DFT results

Crystal & Symmetry & System & Method & Remark & Result \\
\hline
HfTaN2 & P-6m2 & neutral vacancy on the Hf sublattice, 36-atom cell & PBE & - & average nearest-neighbor outward relaxation at the defect site 0.064 Å; maximum host-atom displacement 0.082 Å \\
AlBN2 & P3m1 & (11-20) surface, 5.7 Å film & HSE06 & - & conduction band minimum below the vacuum level 2.26 eV \\
SnGeSc2In2Se8 & C222 & - & PBEsol & - & electronic DOS in a window of about ±0.4 eV centered on the Fermi energy 0.240 states/eV per atom; formation energy referenced to the I-4m2 phases of GeScInSe4 and SnScInSe4 -1.842 meV per atom \\
Sr2ZrTiO6 & I4/m & - & r2SCAN & - & volumetric mass density 5.281 g/cm^3; mean NN distance 2.107 Å; unit cell dimension a 5.643 Å; unit-cell parameter c 8.104 Å; average distance from Ti to its 6 nearest neighbors 1.965 Å; average distance from Zr to its 6 nearest neighbors 2.084 Å \\
B2 AlPd (110) surface & Pm-3m & 4.3 Å film & PBEsol & - & mean NN distance 2.577 Å; film thickness (nucleus to nucleus) 2.082 Å; separation of the closest pair of atoms 2.577 Å \\
CdNiSe2 & R3m & - & PET-OMat-S (machine-learned potential) & - & frequency of the lowest Γ-point optical mode (negative values denote imaginary frequencies) 45.06 cm^-1 \\
Ag2Al5 (11-20) surface & R-3m & 4.3 Å film & PBEsol & - & WF 4.27 eV \\
AsFe2SbO6 & R3m & neutral vacancy on the Fe sublattice (6-fold site), 30-atom cell & PBE & doubtful: the moment doesn't fit the electron count, so bands are partly filled on this k-mesh & total spin moment per cell 1.776 Bohr magnetons; highest spin moment of any atom 3.734 Bohr magnetons \\